First-principles data

monoclinic SnBrF (P21/c, #14); DFT-r2SCAN; magnetization M: 0.00 μB/atom
orthorhombic CaVO3 (Pnma, #62); DFT-r2SCAN; magnetization M: 0.20 μB/atom